With r²SCAN+rVV10, we obtain for trigonal CaTi8Se16 (No. 164) a single-layer thickness (outermost atoms, center to center) of 10.12 angstrom, a lattice strain on going from bulk to free-standing monolayer of 0.0 %, a bulk interlayer spacing of 13.10 angstrom and a shortest interatomic distance between layers of 3.63 angstrom.
Calculations on trigonal Sc2CCl2 (No. 164) with r²SCAN+rVV10 yield a single-layer thickness (outermost atoms, center to center) of 5.78 angstrom, a lattice strain on going from bulk to free-standing monolayer of 0.0 %, a bulk interlayer spacing of 8.86 angstrom and a shortest interatomic distance between layers of 3.67 angstrom.
Calculations on Ni2AsTe2 (P63/mmc) with r²SCAN+rVV10 yield a single-layer thickness (outermost atoms, center to center) of 5.18 angstrom, a lattice strain on going from bulk to free-standing monolayer of -1.2 %, a bulk interlayer spacing of 8.26 angstrom and a shortest interatomic distance between layers of 3.85 angstrom.
Calculations on monoclinic In2GaF5 (No. 15) with r²SCAN+rVV10 yield a single-layer thickness (outermost atoms, center to center) of 4.67 angstrom, a bulk interlayer spacing of 7.41 angstrom and a shortest interatomic distance between layers of 3.50 angstrom.
With r²SCAN+rVV10, we obtain for monoclinic Nb2SiSe4 (No. 14) a single-layer thickness (outermost atoms, center to center) of 3.40 angstrom, a lattice strain on going from bulk to free-standing monolayer of 0.0 %, a bulk interlayer spacing of 6.53 angstrom and a shortest interatomic distance between layers of 3.64 angstrom.
With r²SCAN+rVV10, we obtain for monoclinic NaAlGeSe3 (No. 11) a single-layer thickness (outermost atoms, center to center) of 9.45 angstrom, a bulk interlayer spacing of 10.58 angstrom and a shortest interatomic distance between layers of 2.94 angstrom.
With r²SCAN+rVV10, we obtain for Sc3C2 (R-3m) a single-layer thickness (outermost atoms, center to center) of 4.90 angstrom, a lattice strain on going from bulk to free-standing monolayer of 0.5 %, a bulk interlayer spacing of 8.55 angstrom and a shortest interatomic distance between layers of 4.08 angstrom.
Calculations on rhombohedral BiCuP2Se6 (No. 148) with r²SCAN+rVV10 yield a single-layer thickness (outermost atoms, center to center) of 3.57 angstrom, a lattice strain on going from bulk to free-standing monolayer of 0.0 %, a bulk interlayer spacing of 6.75 angstrom and a shortest interatomic distance between layers of 3.75 angstrom.
Calculations on tetragonal EuOBr (europium(III) oxybromide) (No. 129) with r²SCAN+rVV10 yield a single-layer thickness (outermost atoms, center to center) of 5.67 angstrom, a lattice strain on going from bulk to free-standing monolayer of -0.8 %, a bulk interlayer spacing of 8.07 angstrom and a shortest interatomic distance between layers of 3.73 angstrom.
With r²SCAN+U+rVV10, we obtain for orthorhombic TiOCl (titanium(III) oxide chloride) (No. 59) a single-layer thickness (outermost atoms, center to center) of 5.35 angstrom, a bulk interlayer spacing of 7.97 angstrom and a shortest interatomic distance between layers of 3.66 angstrom.
Calculations on monoclinic UOIBr (No. 7) with r²SCAN+rVV10 yield a single-layer thickness (outermost atoms, center to center) of 4.39 angstrom, a lattice strain on going from bulk to free-standing monolayer of 0.0 %, a bulk interlayer spacing of 7.66 angstrom and a shortest interatomic distance between layers of 3.96 angstrom.
With r²SCAN+rVV10, we obtain for trigonal Tl6TeS2 (No. 157) a single-layer thickness (outermost atoms, center to center) of 3.42 angstrom, a lattice strain on going from bulk to free-standing monolayer of -1.4 %, a bulk interlayer spacing of 6.15 angstrom and a shortest interatomic distance between layers of 3.50 angstrom.
Calculations on monoclinic PdSO3 (palladium(II) sulfite) (No. 11) with r²SCAN+rVV10 yield a single-layer thickness (outermost atoms, center to center) of 2.32 angstrom, a bulk interlayer spacing of 4.36 angstrom and a shortest interatomic distance between layers of 2.77 angstrom.
Calculations on monoclinic CdC4N2H4Cl2 (No. 12) with r²SCAN+rVV10 yield a single-layer thickness (outermost atoms, center to center) of 4.01 angstrom, a bulk interlayer spacing of 5.84 angstrom and a shortest interatomic distance between layers of 2.59 angstrom.
Calculations on monoclinic RbGeH (No. 11) with r²SCAN+rVV10 yield a single-layer thickness (outermost atoms, center to center) of 4.21 angstrom, a bulk interlayer spacing of 6.67 angstrom and a shortest interatomic distance between layers of 3.87 angstrom.
With r²SCAN+rVV10, we obtain for tetragonal In2HfBr5Cl (No. 107) a single-layer thickness (outermost atoms, center to center) of 5.01 angstrom, a lattice strain on going from bulk to free-standing monolayer of 0.6 %, a bulk interlayer spacing of 5.12 angstrom and a shortest interatomic distance between layers of 3.68 angstrom.